Simulation summary

crystal & functional & energy relative to the starting structure [eV] \\
\hline
Si: the Si(001) surface with 1 C, 1 O and 1 H added, structure cce3fd & PBEsol & -0.42 \\